Computed values

## gas-phase reaction Nb(NEt2)5 + H2O → Nb(NEt2)4(OH) + HNEt2
transition-state theory on ωB97M(2)//PBE0-D3(BJ) results
remark: not checked against measurements; the barrier from the reactants' complex may be much higher
log10 of the rate per molecule in s⁻¹ at a co-reactant partial pressure of 100 Pa and 200 °C: 0.7
log10 of the rate per molecule in s⁻¹ at a co-reactant partial pressure of 100 Pa and 300 °C: 0.9
log10 of the rate per molecule in s⁻¹ at a co-reactant partial pressure of 100 Pa and 400 °C: 1.1

## gas-phase reaction Se(OMe)2 + H2O → Se(OH)(OMe) + MeOH
transition-state theory on ωB97M-V//PBE0-D3(BJ) results
remark: not checked against measurements; the barrier from the reactants' complex may be much higher
log10 of the rate per molecule in s⁻¹ at a co-reactant partial pressure of 100 Pa and 200 °C: -10.7
log10 of the rate per molecule in s⁻¹ at a co-reactant partial pressure of 100 Pa and 300 °C: -8.4
log10 of the rate per molecule in s⁻¹ at a co-reactant partial pressure of 100 Pa and 400 °C: -6.8

## gas-phase reaction AlBr3 + H2O → AlBr2(OH) + HBr
transition-state theory on r2SCAN-D4//PBE0-D3(BJ) results
remark: not checked against measurements; the saddle lies below the separated products; the reactants first form a complex; the barrier from the reactants' complex may be much higher
log10 of the rate per molecule in s⁻¹ at a co-reactant partial pressure of 100 Pa and 200 °C: 5.2
log10 of the rate per molecule in s⁻¹ at a co-reactant partial pressure of 100 Pa and 300 °C: 5.0
log10 of the rate per molecule in s⁻¹ at a co-reactant partial pressure of 100 Pa and 400 °C: 4.8

## the gas-phase reaction Mo(NtBu)2(NMe2)2 + SiH4 → Mo(NtBu)2H(NMe2) + SiH3(NMe2)
transition-state theory on PBE0-D3(BJ)//ωB97M-V results
remark: not checked against measurements; a lower saddle may have been missed
log10 of the rate per molecule in s⁻¹ at a co-reactant partial pressure of 100 Pa and 200 °C: -3.3
log10 of the rate per molecule in s⁻¹ at a co-reactant partial pressure of 100 Pa and 300 °C: -2.5
log10 of the rate per molecule in s⁻¹ at a co-reactant partial pressure of 100 Pa and 400 °C: -1.9